Within optB88-vdW//r2SCAN+rVV10, the reaction [C5H14NSi]* + HfCp(OMe)3 → OMe* + [C5H14NSi]Hf(C5H5)(OMe)2* (HfCp(OMe)3 = (cyclopentadienyl)trimethoxohafnium) at a full inhibitor layer of (dimethylamino)trimethylsilane (bound by SiMe3(NMe2) → SiC5H14N* + ½ H2; 1.9 per nm²) on Ru (0001), bare (1.57 nm² surface unit cell) (remark: not checked against measurements) is found to have a reaction energy (from the separated reactants to the adsorbed products) of 0.55 eV.

The etch step (*Si)SiF3 + F(g) → *Si• + SiF4(g) (F• breaking the last Si-Si back bond; once the site has reacted with 2 HF) on Si(111) with one H bonded to every outermost Si atom (surface unit cell of 1.15 nm²) was studied in HSE06-D3(BJ)//r2SCAN+rVV10 (remark: not checked against measurements), where its reaction energy (from the separated reactants to the separated products) equals -4.38 eV.

the reaction SiH4* + F* → SiH3* + HF* on Si-terminated C54-TiSi2(111) was studied in r2SCAN+rVV10//rev-vdW-DF2 (remark: not checked against measurements; a pose with a barely broken bond is lower), where its reaction energy (each species adsorbed separately) equals 0.71 eV.

Within RPBE//rev-vdW-DF2, CH3CHOH(ads) → CH2CHOH(ads) + H(ads) on the Co(0001) surface (remark: not checked against measurements) is found to have a reaction energy (each species adsorbed separately) of -0.13 eV.

the reaction NHNH* → NHN* + H* on Hf/N-terminated HfN(100) was studied in rev-vdW-DF2 (remark: not checked against measurements; the program warned about an electronic state), where its reaction energy (each species adsorbed separately) equals 0.34 eV.

Within rev-vdW-DF2//r2SCAN+rVV10, the reaction [C5H7O2]* + Mo(MeCp)(CO)2(NO) → [C5H7O2]Mo(MeCp)(CO)(NO)* + CO (Mo(MeCp)(CO)2(NO) = dicarbonyl(methylcyclopentadienyl)(nitrosyl)molybdenum) at a full inhibitor layer of acetylacetone (enol) (bound by Hacac + NH2* → C5H7O2* + NH3; 3.4 per nm²) on amorphous Si3N4 with 4.3 NH2 and 4.3 NH per nm² (1.16 nm² cell) (remark: not checked against measurements; its edge-sharing tetrahedra may be unusually reactive; one patch of a glass that a learned potential made; the slab has a lower form) is found to have a reaction energy (from the separated reactants to the adsorbed products) of 0.55 eV and a reaction energy (from the separated reactants to the separated products) of 0.67 eV.

Within r2SCAN+rVV10//rev-vdW-DF2, Al(CH3)2* + MoCl5* → Al(CH3)2Cl* + MoCl4* on Mo(321) (remark: this method puts whole depositions too far uphill) is found to have a reaction energy (each species adsorbed separately) of -0.58 eV.

Within rev-vdW-DF2//r2SCAN+rVV10, the etch step (*Ge)SiF3 + HF(g) → *GeH + SiF4(g) (HF breaking the last Si-Ge back bond; once the site has reacted with 2 F2) on Si0.5Ge0.5(100)-(2×1), with one F on each dimer atom (at a site where one Si atom starts bonded to F at 1.56, F at 1.59, F at 1.59, Ge at 2.36 Å, 1.22 nm² cell) (remark: not checked against measurements; one random arrangement of the alloy; other bonds change too) is found to have a reaction energy (from the separated reactants to the separated products) of -1.09 eV, a reaction energy (from the separated reactants to the adsorbed products, before desorption) of -1.43 eV and a desorption energy of the gaseous product of 0.34 eV.

Within RPBE//r2SCAN+rVV10, the etch step (*O)SiCl3 + HCl(g) + H2O(g) → *OH + H2O(g) + SiCl4(g) (HCl breaking the last Si-O back bond, with H2O as the proton's relay; once the site has reacted with 2 HCl) on OH-terminated amorphous SiO2 (4.1 OH nm⁻²) (cleavage of the 1.61 Å bond of the Si initially coordinated by O at 1.61 Å and Cl at 2.01, 2.03 and 2.04 Å, cell area 1.45 nm²) (remark: not checked against measurements; one patch of a glass that a learned potential made; one site of one small amorphous model; the surface is metastable, as it has a lower form) is found to have a reaction energy (from the separated reactants to the separated products) of -0.12 eV, a reaction energy (from the separated reactants to the adsorbed products, before desorption) of 0.12 eV and a desorption energy of both gaseous products of -0.23 eV.

The etch step *WO2 + *F → WO2F(g) (the W is an adatom, and takes F from the terrace) on W(110) at a terrace loading of 0.9 F/nm² (surface unit cell of 1.13 nm²) was studied in rev-vdW-DF2//r2SCAN+rVV10 (remark: not checked against measurements), where its reaction energy (to the adsorbed products, before desorption) equals -0.15 eV.

Within optB88-vdW//rev-vdW-DF2, ligand dissociation Rh(C2H4)(acac)* → acac* + Rh(C2H4)* on the (111) facet of Rh (acac: acetylacetonate) (remark: this method puts whole depositions too far uphill) is found to have a reaction energy (each species adsorbed separately) of 0.04 eV.

Within rev-vdW-DF2//r2SCAN+rVV10, the reaction Si-H* + Hf(NMe2)4 → Si-NMe2* + HfH(NMe2)3 (Hf(NMe2)4 = tetrakis(dimethylamido)hafnium) on hydrogen-terminated 4H-SiC(0001) surface with one H bonded to each topmost Si (0.98 nm² surface unit cell) (remark: not checked against measurements; on the hexagonally stacked one of this polytype's two terraces; the gaseous product is hardly bound there) is found to have a reaction energy (from the separated reactants to the adsorbed products) of 1.41 eV.

Within r2SCAN+rVV10, the reaction P (adatom) + As (top layer) → P (top layer) + As (adatom) (an adatom's exchange into the top layer) on unpassivated clean AlAs(110) surface (surface cell area 1.36 nm²) (remark: not checked against measurements) is found to have a reaction energy of -0.03 eV and a reaction energy (to the product, at the best site found) of -0.21 eV.

the elementary step CH3CC* → CH2CC* + H* at the Co/Si-terminated (100) surface of CoSi was studied in optB88-vdW//rev-vdW-DF2 (remark: not checked against measurements), where its reaction energy (each species adsorbed separately) equals 0.71 eV.

The reaction [C5H7O2]* + Hf(NMe2)4 → NMe2* + [C5H7O2]Hf(NMe2)3* (Hf(NMe2)4 = tetrakis(dimethylamido)hafnium) at a full inhibitor layer of acetylacetone (enol) (bound by Hacac → C5H7O2* + ½ H2; 3.4 per nm²), less one molecule per cell, on clean TiN(100) surface (1.78 nm² surface unit cell) was studied in optB88-vdW//r2SCAN+rVV10 (remark: not checked against measurements; other bonds change too), where its reaction energy (from the separated reactants to the adsorbed products) equals -0.34 eV.

Within optB88-vdW//rev-vdW-DF2, the reaction Ir(EtCp)(cod)* + H* → Ir(cod)* + EtCpH* on Ir(111) (EtCpH: 1-ethylcyclopentadiene, cod: 1,5-cyclooctadiene) (remark: this method puts whole depositions too far uphill) is found to have a reaction energy (each species adsorbed separately) of -2.37 eV.